DFT results

In$_2$Mn$_3$Cl$_8$ (C2/m, monoclinic) by r2SCAN+rVV10 => shear modulus 9 GPa, E 24 GPa